First-principles data

cubic ZnS(110) on tetragonal CuGaSe2(110); HSE06 (remark: this method missed its lab check); conduction band offset ΔE_c (positive if lower in the substrate): 0.72 eV